Computed values

According to r²SCAN, tetragonal SrCaLa2Ru in #123 has a nearest-neighbour bond length d(La–Ru) of 2.75 Å, a nearest-neighbour bond length d(Ca–Ru) of 3.04 Å and a nearest-neighbour bond length d(Sr–Ca) of 3.88 Å. At the r²SCAN level, hexagonal BaCaSn in #186 shows an ab-plane hole mass of 1.2 m_e and a hole effective mass along c of 0.29 m_e. At the r²SCAN level, orthorhombic NdPtSn in #62 shows an optical reflectivity R at 450 nm of 41 %, an optical reflectivity R at 550 nm of 41 %, an optical reflectivity R at 633 nm of 47 % and an optical reflectivity R at 650 nm of 49 %. At the r²SCAN level, orthorhombic PtAu2Zn2 in #65 shows a theoretical SOC-corrected band gap of 0.00 eV.